Ru(0001) slab with an ordered (2×2) overlayer of O adatoms in threefold hcp positions (¼ monolayer), surface Ru atom (bonded to 9 Ru, and to Cl of the adsorbate; 1.2 Å below the adsorbate-free surface's top heavy atom; one of 2 alike) beside intact adsorbed MoCl5, coverage 0.99 × 10¹⁴ cm⁻² by r2SCAN on r2SCAN+rVV10 geometries (remark: at best metastable, as a reacted form is lower) => Bader charge of Ru (ground state) 0.13 e, Bader charge of Ru (with the core hole, counting its charge) -0.17 e